At the RPBE on rescaled rev-vdW-DF2 geometries level, Si on one N site 2.1 Å below the TiN(100) surface (remark: the same calculation in rev-vdW-DF2 missed its lab check on pure metals; reference state: run without spin, though it may be magnetic) shows a segregation energy (from the like site 4.3 Å deep, negative if this site is favored) of -0.23 eV. According to HSE06 ΔSCF, an O atom (bonded to 2 Si at 1.60 to 1.64 Å with an angle of 143°; 5.0 Å from the defect's centre; 1.1 Å into the amorphous SiO2 from the Si0.75Ge0.25/SiO2 interface at the channel's upper face) at a Si vacancy with added 3 H (charge -1; 3.2 Å into the Si0.75Ge0.25 from the Si0.75Ge0.25/SiO2 interface at the channel's upper face) in a stack of HfO2/SiO2 on Si0.75Ge0.25(001) strained to Si (remark: atoms' shifts narrowly missed their lab check; one small model of the interface; the alloy is an ordered stand-in) has a core-level O 1s binding-energy shift (relative to the same atom without the defect) of -0.25 eV. According to r2SCAN ΔSCF on r2SCAN+rVV10 geometries, an O atom (bonded to H and C; donating an H bond to O) of intact adsorbed HCOOH on aminated monoclinic HfO2(001), with 3.8 bridging NH2 and 3.8 bridging OH per nm² (coverage 0.95 per nm²) (remark: its lab check passed, but had no case like this; the surface is metastable, as it has a lower form; at best metastable, as a reacted form is lower) has a core-level O 1s binding energy (from the vacuum level of the adsorbate-free surface, calibrated to one measured line) of 538.78 eV, a core-level O 1s binding-energy shift (relative to the substrate's own line) of 4.07 eV, an initial-state part of the O 1s shift (relative to the substrate's own line) of 2.52 eV and a final-state (screening) part of the O 1s shift (relative to the substrate's own line) of 1.55 eV. At the PBE0-D3(BJ)/SMD//B3LYP-D4 level, the wet-etch step in which aqueous HF2⁻ breaks the Si-Ge bond of the SiGe cluster model Si(OH)2F-GeH3 (3 extra explicit H2O, [etchant] = 1 M, associative pathway) (remark: this method missed its lab check; ωB97M-V's barriers for Ge and SiGe are far above those from measured etch rates) shows a Gibbs energy barrier at 25 °C (largest rise from the reactants or any minimum reached first) of 46.0 kJ/mol and a log10 of the Eyring rate per bond in s⁻¹ (25 °C, 1 mol/L of etchant) of 4.7. According to r2SCAN meta-GGA, the Si_{Al}–O_{As} center in AlAs (charge 0, atom: Si with 3 As at 2.44 Å, part of the defect) has a Bader charge of Si (ground state) of 0.64 e. According to r2SCAN meta-GGA, bulk InSb (F-43m) in which 1.56% of the indium sites are occupied by magnesium (impurity density 2.3×10²⁰ cm⁻³) (neutral dopants in a periodic supercell, lattice constants fixed at the undoped r2SCAN+rVV10 values, without SOC) (remark: the same calculation in HSE06 missed its lab check) has a rise of the absorption edge of 0.283 eV, an optical effective mass of the holes of 0.372 m_e and a unscreened plasma energy of 0.914 eV. At the DFT (PBEsol) level, the band of the rock of CH2 bonded to two C (mixed with the rock of CH3 bonded to C; one mode per cell) at the reacting site after the step O-H* + Ru(EtCp)2 → O-Ru(EtCp)* + EtCpH on hydroxylated α-Al2O3(0001), with 15.3 bridging OH per nm² (1.4 nm² cell) (remark: such values missed their lab check in r2SCAN+rVV10; the product may have lower forms) shows a harmonic wavenumber of 755 cm-1. At the r2SCAN meta-GGA level, Mg at an Ru site in a-Ru50Zr50 (site-averaged) (remark: this method missed its lab check; a learned potential made the glass; some hops end in hardly any well; some hops differ from the host atom's; sites were chosen for an easy hop of the host's atom) shows an activation energy of the vacancy hop relative to Ru's own (barrier difference less binding) of -0.21 eV. At the transition-state theory on RPBE//r2SCAN+rVV10 level, the reaction O-ZnCl* + H2O → O-Zn(OH)* + HCl (co-reactant's ligand exchange; following O-H* + ZnCl2 → O-ZnCl* + HCl; the grafted Zn is bonded to one O and one OH of the surface) on (101) face of α-cristobalite (SiO2) bearing 4.9 single silanols (≡Si–OH) per square nanometre (lateral cell size 1.63 nm²) (remark: r2SCAN+rVV10 missed its lab check on barriers) shows a log10 of the rate constant of crossing the barrier in s⁻¹ (from the adsorbed state, 400 °C) of 2.4. According to r2SCAN meta-GGA, an O atom (bonded to 4 In; 2.72 Å from the defect) at interstitial H (charge +1; as a hydroxyl; nearest metals In at 2.5 Å, In at 2.5 Å, Ga at 2.5 Å, Ga at 2.5 Å and In at 2.9 Å) in amorphous In-Ga-Zn oxide (In:Ga:Zn = 2:1:1) (remark: such values missed their lab check; a learned potential made the glass) has a quadrupole coupling C_Q of ¹⁷O of 1.40 MHz and a field-gradient asymmetry η of 0.80. At the G0W0@ωB97X-D3(BJ)//ωB97X-D3(BJ) level, gaseous SiBr2I2 (name: dibromodiiodosilane) (remark: not checked against measurements) shows a binding energy of occupied level 10 (counted from the highest, with levels of like energy grouped) of 21.5 eV, a binding energy of occupied level 11 (counted from the highest, with levels of like energy grouped) of 22.2 eV, a binding energy of occupied level 12 (counted from the highest, with levels of like energy grouped) of 24.6 eV and a binding energy of occupied level 13 (counted from the highest, with levels of like energy grouped) of 25.2 eV. At the ωB97M-V//ωB97X-D3(BJ) level, the gas-phase reaction Al(CH3)3 + HOSiH2OSiH2OH → Al(OSiH2OSiH2OH)(CH3)2 + CH4 (path: direct proton transfer from the second OH; second reactant: a molecular model of a pair of neighbouring silanols; surface modeled: silica) shows a Eckart tunneling factor at the highest transition state (100 °C) of 1, a Eckart tunneling factor at the highest transition state (200 °C) of 1, a Eckart tunneling factor at the highest transition state (300 °C) of 1 and a Eckart tunneling factor at the highest transition state (400 °C) of 1. According to r2SCAN meta-GGA, interstitial Si at the C core of the basal 90° Shockley partial in SiC (P63mc) (4H polytype, Burgers vector 1/3⟨1-100⟩, line along ⟨11-20⟩, glide plane (0001), core structure: glide set, with the single-period reconstruction, one defect per 12.3 Å of line) (remark: not checked against measurements) has a transition level above the bulk valence band (+1/0, at the core) of 1.08 eV, a transition level above the bulk valence band (0/-1, at the core) of 1.98 eV, a transition level above the bulk valence band (+3/+2, in the bulk) of 0.53 eV and a transition level above the bulk valence band (+2/0, in the bulk) of 1.80 eV. At the r2SCAN meta-GGA level, an In atom (bonded to 6 O; to 5 O without the defect; 3.00 Å from the defect) at interstitial H (charge -1; as a hydroxyl; nearest metals Zn at 2.4 Å, Zn at 2.5 Å, In at 2.7 Å, In at 2.8 Å and In at 3.0 Å) in amorphous In-Zn-O with In:Zn = 2:1 (remark: not checked against measurements; a learned potential made the glass; metals trap two of the electrons, and in HSE06 such forms are almost never as stable as charge +1; includes a lasting rearrangement of the glass; without the cell's charged background, about 0.2 eV higher per unit of positive charge; with the core hole its sign may differ) shows an initial-state In 1s binding-energy shift (relative to its element's mean in the defect-free film) of -0.46 eV and an initial-state In 1s binding-energy shift (relative to the same atom without the defect) of -0.19 eV. According to r2SCAN+rVV10, O at the coincidence interface of Cu(111) with two sheets of 2H-MoS2 (most stable interstitial site, one solute atom per 1.04 nm², matched at 19:12 surface cells, rotated by 6.6°, MoS2 strained by -0.2% and -0.2%) (remark: not checked against measurements; an idealized interface, with no sites tried inside the MoS2) has a segregation energy from an interstitial site in bulk Cu (negative if bound) of -0.87 eV. According to r2SCAN ΔSCF on r2SCAN+rVV10 geometries, a surface Au atom (bonded to 9 Au, and to C of the adsorbate; 0.2 Å above the adsorbate-free surface's top heavy atom) beside the adsorbed product of the step AlMe3 → AlMe2* + Me* on clean Au(111) (0.86 nm⁻² coverage) (remark: its lab check passed, but had no case like this; the real surface's full reconstruction is left out; the product may have lower forms) has a core-level Au 4f7/2 binding energy (from the Fermi level, calibrated to one measured line) of 83.90 eV, a core-level Au 4f7/2 binding-energy shift (relative to the substrate's own line) of -0.04 eV, an initial-state part of the Au 4f7/2 shift (relative to the substrate's own line) of 0.24 eV and a final-state (screening) part of the Au 4f7/2 shift (relative to the substrate's own line) of -0.28 eV. According to HSE06 on r2SCAN geometries, an O atom (neighbours Zn at 1.93 Å (which has 4 O), In at 2.11 Å (6 O), In at 2.15 Å (5 O), In at 2.53 Å (4 O); 3.1 Å from the defect) at an O vacancy (charge 0; the missing O was bonded to 4 In; nearest metals In at 1.8 Å, In at 2.1 Å, In at 2.2 Å, In at 2.8 Å and In at 3.5 Å) in a-InGaZnO (In:Ga:Zn = 4:1:1) (remark: such values missed their lab check; a learned potential made the glass; includes a lasting rearrangement of the glass) has a quadrupole coupling C_Q of ¹⁷O of 3.18 MHz and a field-gradient asymmetry η of 0.62. At the r2SCAN+rVV10 level, the reaction Si-O + HBr → Si-Br + H-O of one molecule with one Si-O bond in SiO2 (amorphous, Si:OH = 6:1, model formula Si36O75H6) (one typical bond, r = 1.61 Å, θ(Si–O–Si) = 156°, nearest neighbors of attacked Si: 4 O, of leaving O: 2 Si) (remark: barely checked against measurements; the glass is a bond-switching model; probably about 0.2 eV too low, to judge by coupled cluster on molecules) shows a transition-state energy (relative to the free gas and the empty glass) of 1.96 eV and an activation barrier (from the molecule's lowest state beside the bond) of 2.05 eV. At the ωB97M-V//ωB97X-D3(BJ) level, the gas-phase protolysis Ti(N(CH3)2)3Cp + HCOOH → Ti(N(CH3)2)3(HCOO) + CpH (remark: this method missed its lab check on activation energies; part of the path wasn't followed, so the barrier may be higher) shows an activation enthalpy at 298 K (from separated reactants, singlet path) of 76.0 kJ/mol. According to DD-RSH-CAM, a Ba_{Ge} center in rutile GeO2 has an emission width at 300 K (electron capture at charge 0) of 0.66 eV. According to PBEsol on r2SCAN+rVV10 geometries, the short-circuited TiN(111)/Pca2_1-HfO2(001)/TiN(111) heterostructure with each electrode terminated by its Ti plane (8 cation planes thick, rock-salt TiN strained to fit the film, abrupt single-domain model, polarization counted from cubic fluorite, with 1/2 O removed and 1/2 F added for each outermost cation at its top interface, polarized away from the top interface) (remark: the same calculation in HSE06 missed its lab check) has an electron barrier (interface that the polarization points away from) of 1.14 eV, an electron barrier (interface that the polarization points toward) of 1.12 eV, a hole barrier (interface that the polarization points away from) of 3.24 eV and a hole barrier (interface that the polarization points toward) of 3.27 eV. At the DD-RSH-CAM level, a Zn_{Zr} center in ordered Hf0.5Zr0.5O2 (P21) (ordered phase of the alloy) (remark: a further charge may be stable) shows a highest stable charge of 0.00 e and a lowest stable charge of -2 e. At the r2SCAN meta-GGA level, metastable C54 TiSi2(001)/N-terminated wurtzite AlN(000-1) coincidence interface with As substituting for Si (area per solute 0.79 nm², commensurate at 4:9 surface cells, twist angle of 0.1°, in-plane strains of 2.5% and 1.9% in AlN, lattice axes labelled a < b < c) (remark: this method missed its lab check; an idealized interface, with no sites tried inside the AlN; the clean interface may be only metastable; a lower, rearranged form isn't counted; may depend strongly on the coverage; the conductor would break within itself first; the fracture surfaces are metastable) shows a Rice-Wang change in the work of separation per solute atom (negative if embrittling) (solute on the TiSi2 fracture surface) of -0.69 eV and a change in the work of separation per area (solute on the TiSi2 fracture surface) of -0.14 J/m². According to r2SCAN+rVV10, an unsupported (001) nanosheet comprising 6 cationic layers of antipolar Pbca-Hf0.5Zr0.5O2 (indexed on a 10.0 × 5.2 × 5.1 Å cell, Hf and Zr in alternate planes, bare, doped with 1 Si for Hf per 53 Å² cell, dopants in the middle layers) (remark: not checked against measurements) has a solution energy (taking up α-cristobalite and giving off monoclinic HfO2) of 2.128 eV per Si and a magnitude of the change on doping in the vacuum-level step of 0.03 eV.